Computed values

Within r²SCAN, Cu substituting for Ce in ceria (CeO2) (remark: the spin is unsure; a lower state may be missing; this charge state isn't settled) is found to have a local moment on the Cu atom (charge -2, in its PAW sphere) of 0.57 μB.